First-principles data

formula; case; functional; remark; result
SiHCl3* → SiCl3* + H* step on CsCl-type RuSi(110) with Ru/Si termination and a CO precoverage of 6.2 nm⁻²; simulation cell of 0.97 nm² in the surface plane; harmonic transition-state theory on rev-vdW-DF2; "this method missed its lab check on clean surfaces' barriers; DFT didn't follow the whole path; may be too fast, as any rise to the separated fragments isn't counted"; "log₁₀ of the forward rate constant k_f (s⁻¹) at 200 °C 8.9; log₁₀ of the forward rate constant k_f (s⁻¹) at 300 °C 9.4; log₁₀ of the forward rate constant k_f (s⁻¹) at 400 °C 9.7; log₁₀ of the reaction probability per gas-surface collision at 300 °C, without blocking by the layer -2.7"
reaction Ir(MeCp)(cod)* → Ir(cod)* + (MeCp)* on Ir(211) precovered with 7.7 O per nm²; 1.82 nm² cell, cod: 1,5-cyclooctadiene; harmonic transition-state theory on optB88-vdW//rev-vdW-DF2; "the same calculation in rev-vdW-DF2 missed its lab check on clean surfaces' barriers; an adsorbed state may be short-lived; may be too fast, as any rise to the separated fragments isn't counted"; "log₁₀ of the forward rate constant k_f (s⁻¹) at 200 °C 5.4; log₁₀ of the forward rate constant k_f (s⁻¹) at 300 °C 6.3; log₁₀ of the forward rate constant k_f (s⁻¹) at 400 °C 6.9"
reaction Sc(Me-amd)3* → Sc(CH3NC(CH3)NCH2)(Me-amd)2* + H* on Al/Sc-terminated Al3Sc(111) precovered with 3.4 C2H5 per nm²; 2.03 nm² cell, Me-amd: N,N'-dimethylacetamidinate; harmonic transition-state theory on optB88-vdW//rev-vdW-DF2; "the same calculation in rev-vdW-DF2 missed its lab check on clean surfaces' barriers; may be too fast, as any rise to the separated fragments isn't counted"; "log₁₀ of the forward rate constant k_f (s⁻¹) at 200 °C 3.2; log₁₀ of the forward rate constant k_f (s⁻¹) at 300 °C 4.9; log₁₀ of the forward rate constant k_f (s⁻¹) at 400 °C 6.0; log₁₀ of the reaction probability per gas-surface collision at 300 °C, without blocking by the layer -2.9"
dissociation of adsorbed CHCN into adsorbed CH and CN on Ni/Si-terminated NiSi(010) (lattice parameters b < a < c); -; harmonic transition-state theory on rev-vdW-DF2; this method missed its lab check on barriers; "log₁₀ of the forward rate constant k_f (s⁻¹) at 200 °C 2.6; log₁₀ of the forward rate constant k_f (s⁻¹) at 300 °C 4.3; log₁₀ of the forward rate constant k_f (s⁻¹) at 400 °C 5.6; log10 of the reverse reaction rate per site in s⁻¹ at unit coverages and 300 °C 2.4"
the reaction CH3CH2OH* → CH3CH2O* + H* on Ru(0001) precovered with 9.8 O per nm²; 1.02 nm² cell; harmonic transition-state theory on r²SCAN+rVV10//rev-vdW-DF2; the same calculation in rev-vdW-DF2 missed its lab check on clean surfaces' barriers; "log₁₀ of the forward rate constant k_f (s⁻¹) at 200 °C 1.1; log₁₀ of the forward rate constant k_f (s⁻¹) at 300 °C 3.2; log₁₀ of the forward rate constant k_f (s⁻¹) at 400 °C 4.7; log10 of the reverse reaction rate per site in s⁻¹ at unit coverages and 300 °C 5.6"
Al(CH3)3F* + MoF5* → Al(CH3)2F* + Mo(CH3)F5* on Mo(111); -; harmonic transition-state theory on rev-vdW-DF2; "this method missed its lab check on barriers; only an estimate, as no saddle converged; further bonds break past the saddle"; "log10 of the forward reaction rate per site in s⁻¹ at unit coverages and 200 °C -3.9; log10 of the forward reaction rate per site in s⁻¹ at unit coverages and 300 °C -0.8; log10 of the forward reaction rate per site in s⁻¹ at unit coverages and 400 °C 1.4; log10 of the reverse reaction rate per site in s⁻¹ at unit coverages and 300 °C -6.1"
Nb(CH3)3Cl2(ads) → Nb(CH3)3Cl(ads) + Cl(ads) on Si-terminated NbSi2(10-12), N(CH3)2-precovered at 3.3 nm⁻²; simulation cell of 1.53 nm² in the surface plane; harmonic transition-state theory on r²SCAN+rVV10//rev-vdW-DF2; "the same calculation in rev-vdW-DF2 missed its lab check on clean surfaces' barriers; the layer rearranges into a higher form than its reference, and a lower one may exist; the surface itself rearranges; the search may have missed a lower arrangement of the layer; may be too fast, as any rise to the separated fragments isn't counted"; "log₁₀ of the forward rate constant k_f (s⁻¹) at 200 °C 11.6; log₁₀ of the forward rate constant k_f (s⁻¹) at 300 °C 12.2; log₁₀ of the forward rate constant k_f (s⁻¹) at 400 °C 12.6"
the reaction Ni(PF3)2* → Ni(PF3)* + PF3* on Al-terminated Ni2Al3(10-11); -; harmonic transition-state theory on RPBE//rev-vdW-DF2; -; "log₁₀ of the forward rate constant k_f (s⁻¹) at 200 °C 0.4; log₁₀ of the forward rate constant k_f (s⁻¹) at 300 °C 2.6; log₁₀ of the forward rate constant k_f (s⁻¹) at 400 °C 4.1"
the reaction SiH2N(CH3)2* → N(CH3)2* + SiH2* on Mo/Si-terminated tetragonal MoSi2(110); -; harmonic transition-state theory on optB88-vdW//rev-vdW-DF2; the same calculation in rev-vdW-DF2 missed its lab check on barriers; "log₁₀ of the forward rate constant k_f (s⁻¹) at 200 °C 6.6; log₁₀ of the forward rate constant k_f (s⁻¹) at 300 °C 7.6; log₁₀ of the forward rate constant k_f (s⁻¹) at 400 °C 8.4; log10 of the reverse reaction rate per site in s⁻¹ at unit coverages and 300 °C 6.6"
the reaction Al(EtCp)(CH3)2* → Al(CH3)2* + (EtCp)* on Al/Ir-terminated IrAl(110); -; harmonic transition-state theory on rev-vdW-DF2; "this method missed its lab check on barriers; an adsorbate's ring lies on the surface, and has nearly left its metal"; "log₁₀ of the forward rate constant k_f (s⁻¹) at 200 °C 7.2; log₁₀ of the forward rate constant k_f (s⁻¹) at 300 °C 8.3; log₁₀ of the forward rate constant k_f (s⁻¹) at 400 °C 9.1"
the reaction Al(CH3CH(CH2)CH3)F* → AlF* + CH3CH(CH2)CH3* on Al-terminated D023-ZrAl3(110); -; harmonic transition-state theory on r²SCAN+rVV10//rev-vdW-DF2; the same calculation in rev-vdW-DF2 missed its lab check on barriers; "log₁₀ of the forward rate constant k_f (s⁻¹) at 200 °C 6.7; log₁₀ of the forward rate constant k_f (s⁻¹) at 300 °C 7.8; log₁₀ of the forward rate constant k_f (s⁻¹) at 400 °C 8.5; log10 of the reverse reaction rate per site in s⁻¹ at unit coverages and 300 °C 11.6"
dissociation of adsorbed CH3CH2CH3 into adsorbed CH3CH2CH2 and H on the Co/Si-terminated CoSi2(110) surface; -; harmonic transition-state theory on r²SCAN+rVV10//rev-vdW-DF2; the same calculation in rev-vdW-DF2 missed its lab check on barriers; "log₁₀ of the forward rate constant k_f (s⁻¹) at 200 °C 2.3; log₁₀ of the forward rate constant k_f (s⁻¹) at 300 °C 4.0; log₁₀ of the forward rate constant k_f (s⁻¹) at 400 °C 5.2; log10 of the reverse reaction rate per site in s⁻¹ at unit coverages and 300 °C 4.2; base-10 logarithm of the reactive sticking coefficient at 300 °C -7.8"